According to B3LYP+SOC, stannite-type Cu2CdSiTe4 (+1.5% isotropic strain within the (001) plane) (remark: without LO-TO splitting) has a highest Γ-point phonon frequency of 334 1/cm. At the SOGGA level, SrPdPt2O6 (space group Cmmm) shows a lowest q = 0 optical phonon frequency ν_opt (minus sign if imaginary) of 102.9 1/cm. At the HSE level, CdZn5S5Se (space group P3m1) shows a theoretical minimum vertical band gap of 2.407 eV. According to MACE-MPA-0 (machine-learned potential), Ta2Si3C5 (space group P3m1) has a bulk modulus K of 178 GPa. At the r2SCAN+rVV10+SOC level, IrRhIn2 (space group P4/mmm) shows a volume of 16.4 Å³ per atom. According to DD-RSH-CAM, ordered Sn0.5Si0.5O2 (space group I-4) has a theoretical energy gap of 7.93 eV. According to GGA-PBEsol, InAl2P2Sb (space group I-4m2) (remark: without LO-TO splitting) has a highest Γ-point phonon frequency of 394 1/cm. At the DFT-LDA level, Y3PdAg2 (space group P4/mmm) (at the lattice parameters of Y3PdZn2) shows an electronic DOS in a window of about ±0.2 eV centered on the Fermi energy of 0.741 states/eV per atom.